formula & symmetry & theory & remark & result \\
\hline
triclinic Cu2ZnGeTeS3 & P1, #1 & DFT-HSE06 & - & calculated E_g (direct) 1.52 eV \\
monoclinic CsBSe3 & P21/c, #14 & DFT-r2SCAN & - & crystal density 4.25 g cm⁻³; decomposition energy ΔE_d (compound minus competing phases) -8 meV per atom; E_coh 3.59 eV/atom \\
BaSrMgSi2O7 & P21 & DFT-r2SCAN & - & crystal density 3.98 g cm⁻³; decomposition energy ΔE_d (compound minus competing phases) 1 meV per atom; E_coh 6.13 eV/atom \\
orthorhombic ZnGa2GeN4 (110) & Pmn21, #31 & r²SCAN+rVV10 & - & VBM depth below vacuum (semi-local functional) 6.05 eV; electron affinity (semilocal DFT) 3.60 eV \\
MnP-type palladium monogermanide & Pnma, #62 & DFT (LDA) & - & crystal density 9.63 g cm⁻³; decomposition energy ΔE_d (compound minus competing phases) -69 meV per atom; density of states at the Fermi level 0.25 per eV per atom \\
monoclinic NaAlTe3 & P21/c, #14 & r²SCAN+rVV10 & - & K_0 15 GPa \\
rhombohedral Sr4RuO6 (11-20) & R-3c, #167 & DFT-r2SCAN & on (11−20), C next to Sr, H to O & E_ads(dissociated CH4, adjacent fragments, r2SCAN) 0.60 eV \\
PrMgIn & P-62m & DFT-r2SCAN & 4f moments left out & net magnetization 0.00 μ_B/atom \\
rhombohedral LiBiS2 & R-3m, #166 & QSGW & - & smallest direct gap from quasiparticle self-consistent GW 2.34 eV \\
tetragonal Hf5Hg3 (104) & P4/mmm, #123 & DFT-r2SCAN & - & surface energy γ 1.60 J m⁻² \\
tetragonal Ga2GeSe & I-42d, #122 & G0W0 with spin-orbit coupling & - & calculated E_gap 1.15 eV \\
monoclinic Ag2HgGeSe2S2 & Pc, #7 & DFT-r2SCAN & - & formation energy from the elements -0.28 eV/atom \\
PbSn4Te5 & R-3m & r²SCAN+rVV10 & - & K_0 46 GPa \\
Cs2NaSbCl6 double perovskite & Fm-3m, #225 & r²SCAN+rVV10 & - & atomic volume 30.4 Å3/atom \\
orthorhombic Ta3SnC (010) & Cmcm, #63 & DFT-r2SCAN & - & work function φ 4.26 eV \\
trigonal Ni4Ta2O9 & P-3c1, #165 & DFT-r2SCAN & - & crystal density 7.83 g cm⁻³; decomposition energy ΔE_d (compound minus competing phases) 19 meV per atom; E_coh 6.07 eV/atom \\